{"formula": "4H-SiC", "case": "Ge_{C} defect, hexagonal C position in the 4H lattice, charge q = +2, 2 unpaired e⁻, free-carrier scattering omitted, defects at 1E20/cm3", "xc": "r2SCAN + T-matrix and Boltzmann transport", "remark": "this method missed its lab check on dopants that give free carriers; the defect's scattering is probably a little low; leaves out scattering by the defect's spin or reorientation; rough, as its electronic state depends on the k-points; the force constants are rough; sensitive to a small gap between the defect's levels", "mean phonon-defect scattering rate (2 THz) [ns⁻¹]": 1.8, "mean phonon-defect scattering rate (3 THz) [ns⁻¹]": 15, "mean phonon-defect scattering rate (4 THz) [ns⁻¹]": 170, "mean phonon-defect scattering rate (6 THz) [ns⁻¹]": 260, "mean phonon-defect scattering rate (8 THz) [ns⁻¹]": 200, "mean phonon-defect scattering rate (12 THz) [ns⁻¹]": 140}